Computed values

ZrSe2Cl2 in C2/m, No. 12, freestanding sheet, 1L
functional: HSE06+D3
cleavage energy Ecl: 0.2 J m-2

CoNiSn4 in R-3m, (11-20) surface, 8.7 Å film
functional: r2SCAN meta-GGA
surface energy per unit area: 0.9 J m-2

BeMg3C2 in Pn-3m, No. 224
functional: SG4
theoretical band gap: 0.6 eV

SrPtAl2 in R-3m, (11-20) surface, 8.6 Å film
functional: HSE06 hybrid DFT
remark: doubtful
density of electronic states g(E) within roughly 0.2 eV on either side of the Fermi level: 0.482 states/eV per atom

Nb3Ti3Si4 in Amm2, No. 38, manganese dopant on a titanium site (Mn(Ti)) (6-fold site), 1 out of 9
functional: r2SCAN meta-GGA
density of electronic states g(E) within roughly 0.4 eV on either side of the Fermi level: 0.400 states/eV per atom
spin polarization near EF: 12.67 %
total magnetic moment per cell: 2.364 μB
max. atomic spin moment ms: 3.174 μB

MoTa in P4/nmm, No. 129
functional: DFT (PBEsol)
density of electronic states g(E) within roughly 0.4 eV on either side of the Fermi level: 0.681 states/eV per atom

GaRh2CaSi(100) surface in I4mm, No. 107, 4.1 Å thick
functional: r2SCAN meta-GGA
density of electronic states g(E) within roughly 0.2 eV on either side of the Fermi level: 0.702 states/eV per atom

ordered Sn0.5Ge0.5(001) surface in P21, No. 4, 15.1-Å-thick slab passivated with hydrogen
functional: DFT (PBEsol)
CBM depth below vacuum: 4.3 eV

Co15MnIr8W8 in Cm, No. 8
functional: HSE06 hybrid DFT
density of electronic states g(E) within roughly 0.4 eV on either side of the Fermi level: 0.340 states/eV per atom
spin polarization near EF: 31.57 %
max. atomic spin moment ms: 3.683 μB

Al6Cu2CoIr in P3m1, No. 156, neutral copper on the cobalt site (Cu(Co)), simulation box of 40 atoms
functional: MS0
density of electronic states g(E) within roughly 0.4 eV on either side of the Fermi level: 0.237 states/eV per atom

Zr2In9 in P-3m1, Nb substituting for Zr, 1 in 6
functional: HSE03
density of electronic states g(E) within roughly 0.4 eV on either side of the Fermi level: 0.377 states/eV per atom

LaYCoIn in Cmc21
functional: vdW-DF2
remark: doubtful: it includes the strain energy of another functional's geometry
mixing energy relative to La2CoIn and Y2CoIn in the Cmcm structure: 17.80 meV/atom

MoZr5 in P4/mmm, No. 123
functional: DFT-LDA
density of electronic states g(E) within roughly 0.2 eV on either side of the Fermi level: 1.625 states/eV per atom

antiperovskite Ba3SnO in Pm-3m, S substituting for Sn, 1 in 7
functional: r2SCAN+D3(BJ)
substitution energy E_sub: -0.7 eV

GaNiMnV in F-43m, No. 216
functional: SevenNet-0 (machine-learned potential)
mixing energy relative to VMn2Ga and VNi2Ga in the Fm-3m structure: 7.779 meV/atom

SnCuScSe2Te in Cmcm, No. 63
functional: PET-OMat-S (machine-learned potential)
remark: without LO-TO splitting
highest Γ-point phonon frequency: 231 cm⁻¹

YbNi4As2 in P42/mnm, (001) surface, 9.2 Å film
functional: r2SCAN+rVV10
remark: doubtful: it includes the strain energy of another functional's geometry
surface energy per unit area: 1.9 J m-2

RuSrP in P4/nmm, No. 129
functional: DFT (PBEsol)
cell volume per atom: 23 Å^3/atom

NbLi5O5 in C2/c, No. 15, neutral lithium on the niobium site (Li(Nb)), simulation box of 44 atoms
functional: r2SCAN meta-GGA
total magnetic moment per cell: 4 μB
max. atomic spin moment ms: 0.771 μB

MgCdZnTe3, (010) film, about 9 Å thick (on the ordered crystal's own axes), with Se for the outermost Te
functional: vdW-DF-C09
theoretical lowest direct bandgap: 1.762 eV

BiBaSbB2O7 in R3, No. 146
functional: PBEsol+D3(BJ)
remark: doubtful: the cell and its end members may not have kept one structure
mixing energy relative to BaSb2B2O7 and BaBi2B2O7 in the R32 structure: 1.428 meV/atom

Zn3AuNi4 in Pmma, No. 51, neutral nickel on the zinc site (Ni(Zn)) (site 3 of 3), 32-atom supercell, referenced to the pure elements
functional: AM05
remark: doubtful: it includes the strain energy of another functional's geometry
defect formation energy: 0.7 eV

HfZrNb2Sn2 in I4mm, (100) surface, 4.0 Å film
functional: SOGGA
remark: doubtful: it includes the strain energy of another functional's geometry
surface energy per unit area: 2.2 J m-2

NbTa2CN2 in P3m1, No. 156
functional: DFT (PBEsol)
wavenumber of the lowest-lying optical phonon at the Brillouin zone centre (negative if imaginary): 119.0 cm⁻¹

LaMoO4 in C2/c, (010) surface, 11.4 Å film
functional: HSE06 hybrid DFT
total magnetic moment per atom: 0.2 μB/atom

MgBa3O in Pm-3m, No. 221, tin dopant on a magnesium site (Sn(Mg)), 1 out of 8
functional: DFT (PBEsol)
density of electronic states g(E) within roughly 0.4 eV on either side of the Fermi level: 0.890 states/eV per atom

Cu6Zn6In in C2/m
functional: HISS
density of electronic states g(E) within roughly 0.4 eV on either side of the Fermi level: 0.157 states/eV per atom

HgCd2S2Se(100) surface in Cmc21, No. 36, 18.9 Å thick
functional: HSE06 hybrid DFT
theoretical band gap: 1.7 eV

CsCNSe(010) surface in Pnma, No. 62, 12.7 Å thick
functional: WC
ionization potential (IP): 5.1 eV

NbTaFeS6 in P1, No. 1
functional: rVV10
cell volume per atom: 19 Å^3/atom

PbGeI4 in C2/m, No. 12, aluminum dopant on a lead site (Al(Pb)), doped with 25% aluminum
functional: DD-RSH-CAM
theoretical largest energy gap near the Fermi level: 1.343 eV
theoretical E_LUMO − E_HOMO: 1.039 eV
total magnetic moment per cell: 1 μB
max. atomic spin moment ms: 0.425 μB

dirubidium tetrachlorochromate (Rb2CrCl4) in I4/mmm, No. 139, (100) facet, 5.0 Å thick
functional: DFT (PBEsol)
ionization potential (IP): 3.8 eV